Within DFT (r2SCAN), the S_O–N_i center in monoclinic HfO2 (P21/c) (charge -3, on the O site with 3 Hf at 2.04 to 2.14 Å) (remark: such values missed their lab check) is found to have an initial-state O 1s BE shift vs. pristine bulk (one atom, 2.2 Å from defect center) of -0.70 eV, an initial-state O 1s core-level binding-energy shift relative to the perfect crystal (single atom 2.6 Å from the defect center, lower value of the 2 inequivalent sites at that distance) of -1.40 eV, an initial-state O 1s core-level shift (CLS, binding-energy scale) from pristine bulk for one atom in the shell 2.6 Å from the defect center, higher in value of the shell's 2 site classes of -0.55 eV, an initial-state O 1s BE shift vs. pristine bulk (one atom, 2.7 Å from defect center) of -0.54 eV, an initial-state O 1s BE shift vs. pristine bulk (one atom, 3.9 Å from defect center) of -0.71 eV and an initial-state O 1s BE shift vs. pristine bulk (one atom, 4.0 Å from defect center) of -0.79 eV. Within DFT (PBEsol), rutile-type IrO2 is found to have a unit-cell edge length a of 4.4723 Å and a cell length c of 3.1538 Å. Experimentally, IrO2 (P42/mnm) has a = 4.49, c = 3.14 Å (rutile). Within HSE06//r2SCAN+rVV10, β-Si3N4(0001) with 6.0 NH2 and 6.0 NH per nm², after adsorbing 1.3 HF per nm² (1.50 nm² cell) is found to have a modification-induced vacuum level shift, measured against the potential deep inside the slab of 0.46 eV. Within r2SCAN+rVV10, the reaction Ru(EtCp)2 → C14H17Ru* + H* (by C-H scission; Ru(EtCp)2 = bis(ethylcyclopentadienyl)ruthenium) at a full inhibitor layer of iodoethane (bound by EtI → C2H4* + I* + ½ H2; 2.5 per nm²) on Ru(0001) (clean surface) (1.57 nm² cell) (remark: the inhibitors move aside, over an unknown barrier) is found to have a dTS(C–H), reacting atoms of 1.65 Å, a dTS(H–Ru), reacting atoms of 1.66 Å and a dTS(C–Ru), reacting atoms of 2.20 Å.